First-principles data

Task: estimate the PBEsol result for tetragonal CoRhCaP<sub>2</sub> in #119 (+1.5% biaxial strain parallel to (100), zero out-of-plane strain).
Answer: mean distance to the nearest neighbour 2.446 Å, shortest distance from Ca to its first shell of neighbours 3.017 Å and longest distance from Ca to its first shell of neighbours 3.129 Å

Q: What does r2SCAN give for tetragonal BiZnHf in #139 (+3% shear deformation between [110] and [001])?
A: The mean distance to the nearest neighbour is 2.909 Å, the shortest distance from Hf to its first shell of neighbours is 2.898 Å and the longest distance from Hf to its first shell of neighbours is 3.141 Å.

Q: What does r2SCAN give for cubic PtCoMnMg in #216 (keeping the MgMnRhPt lattice)?
A: The mean distance to the nearest neighbour is 2.672 Å and the mean distance from the Co site to its 8 nearest neighbours is 2.672 Å.

Task: estimate the r2SCAN+D3(BJ) result for Hf3TiSe8 in R-3m (on the lattice of Hf3ZrSe8).
Answer: mean distance to the nearest neighbour 2.626 Å and mean distance from the Ti site to its 6 nearest neighbours 2.599 Å

Q: What does r2SCAN+rVV10 give for rhombohedral PbSnAs<sub>2</sub> in #160 (+2.4% shear deformation between [11-20] and [1-100])?
A: The mean distance to the nearest neighbour is 2.881 Å, the shortest distance from Sn to its first shell of neighbours is 2.818 Å and the longest distance from Sn to its first shell of neighbours is 2.926 Å.

Task: estimate the r2SCAN result for Pb3GeTeSSe2 in C2/m (using the Pb3SnTeSSe2 cell parameters).
Answer: mean distance to the nearest neighbour 2.997 Å and mean distance from the Ge site to its 6 nearest neighbours 2.966 Å

Task: estimate the HSE06 result for hexagonal BiLiBa in #194 (+3.6% shear deformation between [0001] and [1-100]).
Answer: mean distance to the nearest neighbour 3.131 Å, shortest distance from Li to its first shell of neighbours 2.881 Å and longest distance from Li to its first shell of neighbours 2.885 Å

Q: What does r2SCAN give for orthorhombic titanium(II) selenide (TiSe) in #62 (uniaxial ε_[001] = +1.6%, ε<sub>⊥</sub> = 0)?
A: The mean distance to the nearest neighbour is 2.543 Å, the shortest distance from Se to its first shell of neighbours is 2.543 Å and the longest distance from Se to its first shell of neighbours is 2.837 Å.

Q: What does r2SCAN give for In5GaAl2N2P6 in Cm (+2% uniaxial strain along [001], other dimensions held)?
A: The mean distance to the nearest neighbour is 2.304 Å, the shortest distance from In to its first shell of neighbours is 2.172 Å and the longest distance from In to its first shell of neighbours is 2.579 Å.

Q: What does r2SCAN give for rhombohedral ULa<sub>6</sub>O<sub>12</sub> in #148 (+1.5% biaxial strain parallel to (0001), zero out-of-plane strain)?
A: The mean distance to the nearest neighbour is 2.284 Å, the shortest distance from La to its first shell of neighbours is 2.385 Å and the longest distance from La to its first shell of neighbours is 2.862 Å.

Task: estimate the r2SCAN result for tetragonal Pt<sub>2</sub>TiTa in #123 (keeping the TaTiRu<sub>2</sub> lattice).
Answer: mean distance to the nearest neighbour 2.699 Å and mean distance from the Pt site to its 8 nearest neighbours 2.699 Å

Q: What does PBEsol give for a two-dimensional (2D) nanosheet of TiSSe (uniaxially strained in-plane by +2%, normal to a shortest lattice vector)?
A: The mean distance to the nearest neighbour is 2.444 Å, the height between the outermost atoms is 2.948 Å, the shortest distance from S to its first shell of neighbours is 2.390 Å, the longest distance from S to its first shell of neighbours is 2.399 Å and the transverse strain in the plane is -0.442 %.

Q: What does r2SCAN+D3(BJ) give for monoclinic SnTaZrS<sub>6</sub> in #8 (+1% biaxial strain parallel to (001), zero out-of-plane strain)?
A: The mean distance to the nearest neighbour is 2.503 Å, the shortest distance from Sn to its first shell of neighbours is 2.563 Å and the longest distance from Sn to its first shell of neighbours is 2.638 Å.

Q: What does r2SCAN give for rhombohedral ordered Cd<sub>0.5</sub>Zn<sub>0.5</sub>S<sub>0.5</sub>Se<sub>0.5</sub> in #160 (+1.12% shear deformation between [1-100] and [0001])?
A: The mean distance to the nearest neighbour is 2.438 Å, the shortest distance from S to its first shell of neighbours is 2.322 Å and the longest distance from S to its first shell of neighbours is 2.524 Å.

Q: What does r2SCAN give for hexagonal SnAg<sub>3</sub> in #194 (+1.6% biaxial strain parallel to (10-10), zero out-of-plane strain)?
A: The mean distance to the nearest neighbour is 2.980 Å, the shortest distance from Sn to its first shell of neighbours is 3.016 Å and the longest distance from Sn to its first shell of neighbours is 3.067 Å.

Q: What does r2SCAN give for tetragonal ZnCoTiSc in #99 (keeping the ScZrCoZn lattice)?
A: The mean distance to the nearest neighbour is 2.742 Å and the mean distance from the Ti site to its 13 nearest neighbours is 2.905 Å.

Task: estimate the r2SCAN result for tetragonal MnCdO<sub>3</sub> in #140 (keeping the CdTiO<sub>3</sub> lattice).
Answer: mean distance to the nearest neighbour 2.031 Å and mean distance from the Mn site to its 6 nearest neighbours 1.953 Å

Task: estimate the r2SCAN result for orthorhombic Ni<sub>4</sub>PdPtRu<sub>2</sub> in #25 (+2% biaxial strain parallel to (010), zero out-of-plane strain).
Answer: mean distance to the nearest neighbour 2.580 Å, shortest distance from Ni to its first shell of neighbours 2.527 Å and longest distance from Ni to its first shell of neighbours 2.727 Å

Q: What does r2SCAN give for tetragonal Cr<sub>2</sub>Ti<sub>2</sub>N<sub>3</sub> in #139 (+2.25% shear deformation between [110] and [001])?
A: The mean distance to the nearest neighbour is 1.987 Å, the shortest distance from Cr to its first shell of neighbours is 1.988 Å and the longest distance from Cr to its first shell of neighbours is 2.065 Å.

Q: What does HSE06 give for α-SnWO<sub>4</sub> (+3% shear deformation between [001] and [100])?
A: The mean distance to the nearest neighbour is 1.888 Å, the shortest distance from Sn to its first shell of neighbours is 2.186 Å and the longest distance from Sn to its first shell of neighbours is 2.394 Å.

Task: estimate the PBEsol result for TaCo2Al in Fm-3m (+1% biaxial strain in the (001) plane, other dimensions held).
Answer: mean distance to the nearest neighbour 2.572 Å, shortest distance from Co to its first shell of neighbours 2.572 Å and longest distance from Co to its first shell of neighbours 2.572 Å

Q: What does r2SCAN give for orthorhombic ordered LaSc<sub>3</sub>Sb<sub>0.5</sub>As<sub>3.5</sub> in #44 (keeping the Y<sub>2</sub>Sc<sub>6</sub>SbAs<sub>7</sub> lattice)?
A: The mean distance to the nearest neighbour is 2.732 Å and the mean distance from the La site to its 6 nearest neighbours is 2.928 Å.

Q: What does r2SCAN give for monoclinic NiMnZr<sub>8</sub> in #12 (uniaxial ε_[010] = +1.5%, ε<sub>⊥</sub> = 0)?
A: The mean distance to the nearest neighbour is 2.771 Å, the shortest distance from Mn to its first shell of neighbours is 2.685 Å and the longest distance from Mn to its first shell of neighbours is 2.856 Å.

Q: What does r2SCAN give for tetragonal Fe<sub>2</sub>La<sub>3</sub>O<sub>3</sub>P<sub>2</sub> in #139 (+4.5% shear deformation between [100] and [001])?
A: The mean distance to the nearest neighbour is 2.213 Å, the shortest distance from P to its first shell of neighbours is 1.853 Å and the longest distance from P to its first shell of neighbours is 1.853 Å.

Q: What does PBEsol give for AuAg2Te2 in C2/m (+2.4% biaxial strain in the (010) plane, other dimensions held)?
A: The mean distance to the nearest neighbour is 2.757 Å, the shortest distance from Au to its first shell of neighbours is 2.708 Å and the longest distance from Au to its first shell of neighbours is 2.956 Å.

Task: estimate the r2SCAN result for rhombohedral Ru<sub>4</sub>VSc<sub>3</sub> in #166 (+1.5% biaxial strain parallel to (0001), zero out-of-plane strain).
Answer: mean distance to the nearest neighbour 2.625 Å, shortest distance from Ru to its first shell of neighbours 2.586 Å and longest distance from Ru to its first shell of neighbours 3.338 Å

Task: estimate the PBEsol result for V4Pt3Co in P4/mmm (on the lattice of V4Ru3Co).
Answer: mean distance to the nearest neighbour 2.484 Å and mean distance from the Pt site to its first shell of neighbours 2.717 Å

Task: estimate the r2SCAN result for MgPb2ZnTe4 in P3m1 (on the lattice of MgHg2ZnTe4).
Answer: mean distance to the nearest neighbour 2.718 Å and mean distance from the Pb site to its 4 nearest neighbours 2.986 Å

Q: What does r2SCAN give for tetragonal Sn<sub>2</sub>Pb<sub>3</sub>Se<sub>5</sub> in #139 (+1% biaxial strain parallel to (001), zero out-of-plane strain)?
A: The mean distance to the nearest neighbour is 3.026 Å, the shortest distance from Se to its first shell of neighbours is 2.997 Å and the longest distance from Se to its first shell of neighbours is 3.144 Å.

Task: estimate the r2SCAN result for hexagonal In<sub>3</sub>Co<sub>3</sub>Ni<sub>2</sub> in #189 (keeping the Pd<sub>2</sub>Co<sub>3</sub>In<sub>3</sub> lattice).
Answer: mean distance to the nearest neighbour 2.599 Å and mean distance from the Ni site to its 9 nearest neighbours 2.692 Å

Task: estimate the r2SCAN result for ilmenite-type zinc tin trioxide (+0.75% shear deformation between [11-20] and [0001]).
Answer: mean distance to the nearest neighbour 2.034 Å, shortest distance from O to its first shell of neighbours 2.029 Å and longest distance from O to its first shell of neighbours 2.307 Å

Q: What does HSE06 give for monoclinic Pb<sub>5</sub>SrTe<sub>6</sub> in #12 (+3% biaxial strain parallel to (001), zero out-of-plane strain)?
A: The mean distance to the nearest neighbour is 3.300 Å, the shortest distance from Sr to its first shell of neighbours is 3.379 Å and the longest distance from Sr to its first shell of neighbours is 3.387 Å.